NaFr₄Br₅ in #79
functional: r²SCAN+rVV10
electrons per atom (filled shells, Br 4p): 5.8
band centre from the valence band top (filled shells, Br 4p): -0.41 eV